First-principles data

At the GGA-PBEsol level, SrRuSb2 (P4/nmm) shows a cell volume per atom of 25.6 Å³/atom. At the r²SCAN level, SnHg3Se4 (I-42m) shows a cell volume per atom of 31.7 Å³/atom. At the HSE06 level, HfTi3Ta4Cr4 (P2/m) shows a cell volume per atom of 15.6 Å³/atom. According to EAM (force field), NiCu2Al (I-4m2) has a cell volume per atom of 12.9 Å³/atom. At the r²SCAN level, Nb2MnSi2 (P4/mbm) (remark: not the ground state) shows a cell volume per atom of 15.0 Å³/atom. At the vdW-DF3-opt1 level, α-Nb2C (Pnma) shows a cell volume per atom of 13.9 Å³/atom. At the MACE-MPA-0 (machine-learned potential) level, SrAuAs (I41md) shows a cell volume per atom of 25.8 Å³/atom. At the HSE06+D3 level, LaHI2 (Cmcm) shows a cell volume per atom of 30.5 Å³/atom. According to r²SCAN, LuAu3 (Pmmn) has a cell volume per atom of 19.0 Å³/atom. At the PET-OMAD-S (machine-learned potential) level, YZrAs (I4/mmm) shows a cell volume per atom of 21.4 Å³/atom. According to PET-OMAD-S+D3(BJ) (machine-learned potential), Ag2HgSnS3Te (Cm) has a cell volume per atom of 24.5 Å³/atom. At the vdW-DF2 level, Sc5Ag4Tl (P4/mmm) shows a cell volume per atom of 22.3 Å³/atom. At the HSE06 level, YCuOSe (P4/nmm) shows a cell volume per atom of 16.5 Å³/atom. At the GGA-PBEsol level, WAl3 (I4/mmm) shows a cell volume per atom of 14.9 Å³/atom. At the r²SCAN level, IrRhNi2Al4 (P4/mmm) shows a cell volume per atom of 12.6 Å³/atom. According to GGA-PBEsol, Nb2W2Mo (Fmm2) has a cell volume per atom of 16.3 Å³/atom.